Calculated properties

[r2SCAN] PdNiGeSi (Pmm2, No. 25), P = 4.5 GPa: electronic DOS in a window of about ±0.2 eV centered on the Fermi energy = 0.287 states/eV per atom, ⟨vF⟩ = 6.513 10⁵ m/s
[r2SCAN] LiCaGa (P6̄m2, No. 187), (0001) plane strained biaxially by -2.4%, remaining dimensions unchanged: electronic DOS in a window of about ±0.2 eV centered on the Fermi energy = 0.808 states/eV per atom, average in-plane stress (tensile positive) = -2.371 GPa
[r2SCAN] In₂Ga₃AlAs₆ (P1, No. 1): maximum distance from Ga to its first-shell neighbors = 2.482 angstrom
[HSEsol] Al₂SiGeO₇ (Cm, No. 8): calculated band gap = 5.58 eV
[rSCAN] CsCl-type TaMo: calculated band gap = 0.00 eV
[PW91] GaAs (F-43m), on the lattice of GaP: hole eff. mass (directional harmonic avg.) = 0.132 m₀; vs observed: unstrained GaAs (F-43m): hole mass 0.45 m_e (valence band mass)
[rigid-ion Morse (force field)] GeSi2O6 (C222), +2% uniaxial strain along [001]: E_strain = 1.655 meV/atom, uniaxial stress (tension positive) = 1.837 GPa
[PBE+U] Mn₂Ir₂O₇ (Fd3̄m, No. 227): enthalpy of formation = -1.53 eV per atom
[PBE] vanadium ditelluride (VTe₂), ultrathin sheet: largest local spin magnetic moment μ_spin = 0.908 μB
[vdW-DF-C09] vanadyl molybdate (VMoO₅) (I4mm, No. 107): enthalpy of formation = -2.15 eV per atom
[PET-MAD-S 1.6 (machine-learned potential)] ordered Mg₀.₇₅Zn₀.₂₅O (Pm3̄m, No. 221), -0.8% biaxial strain parallel to (001): cell volume per atom = 9.3 Å3/atom
[HSE06@PBE] ordered Ga₀.₅Al₀.₅Sb₀.₂₅As₀.₇₅ (Cm, No. 8): calculated band gap = 1.20 eV